First-principles data

triclinic Pt4Pd5In4 (P-1, triclinic), neutral Pd_Pt (site 1 of 2), 26-atom cell, chemical potentials of the pure elements by r2SCAN → E_f -0.17 eV
Hf2Zr5C3N4 (Cm) by PBEsol → DOS near E_F (about ±0.4 eV) 0.230 states/eV per atom
chalcopyrite copper indium sulfide (I-42d, tetragonal), B-on-Cu substitution, sublattice concentration 1/8 by MACE-MPA-0 (machine-learned potential) → substitutional energy 2.10 eV
Zr6SnBi2 (P-62m), (10-10) surface, 13.3 Å film by AM05 (remark: doubtful: it includes the strain energy of another functional's geometry) → E_surf 1.47 J m⁻²
ilmenite-type zinc metatitanate (R-3, rhombohedral) by GW (G0W0 from r2SCAN) → calculated largest gap near E_F 5.177 eV, calculated ε(lowest unoccupied) − ε(highest occupied) 5.177 eV; vs experimental value: band gap = 3.06 eV
tetragonal RuRh3 (100) surface (I4/mmm, tetragonal), film 3.8 angstroms in thickness by HSE06 → DOS near E_F (about ±0.2 eV) 0.768 states/eV per atom
tetragonal Hf2FeIn (110) surface (P4/mmm, tetragonal), film 4.3 angstroms in thickness by HSE06 → calculated band-gap energy 0.00 eV
monoclinic Sc5Sb3PSe (Cm, monoclinic) by r2SCAN → theoretical density 5.014 g/cc, mean nearest-neighbour distance 2.749 angstrom, cell length a 12.66 angstrom, b-axis lattice constant 5.727 angstrom, lattice parameter c 8.992 angstrom, conventional unit cell angle β 134.7 deg
tetragonal ordered Sr0.5Ca0.5TiO3 (I-42m, tetragonal) by PBEsol (remark: doubtful) → effective mass of electrons 0.82 mₑ
TaMn (Pm-3m), (110) surface, 6.4 Å film by PBEsol → E_surf 3.22 J m⁻²
orthorhombic VW5Mo6 (Immm, orthorhombic) by PET-OMAD-S (machine-learned potential) (remark: without LO-TO splitting) → maximum zone-center phonon frequency (no LO-TO splitting) 256 cm^-1
trigonal Co2AlGe2 (P-3m1, trigonal), neutral v_Al, 30-atom simulation cell by PBEsol → average outward breathing displacement of the defect's nearest neighbours -0.022 angstrom, maximum atomic displacement in the host lattice 0.052 angstrom
cubic ZrTaCo4 (F-43m, cubic), neutral v_Zr, 24-atom cell, chemical potentials of the pure elements by PBEsol → E_f 2.81 eV
orthorhombic FePt6 (Immm, orthorhombic) by SevenNet-0 (machine-learned potential) (remark: doubtful: it relaxed to a cell whose proportions differ from the given one's by over 8%) → Voigt–Reuss–Hill shear modulus 38.33 GPa, Hill Young's modulus E_H 108.8 GPa, Γ-point frequency of the computational cell's topmost phonon branch 167.4 cm^-1, ν_H 0.418, longitudinal sound speed in the polycrystalline material 3.752 km s⁻¹, S-wave velocity of the polycrystalline material 1.405 km s⁻¹
orthorhombic TiRh2 (001) surface (Pnma, orthorhombic), film 15.6 angstroms in thickness by LDA → DOS near E_F (about ±0.2 eV) 0.687 states/eV per atom
KCdBiCl6 (P312), (11-20) surface, 10.4 Å film by r2SCAN → calculated band-gap energy 3.73 eV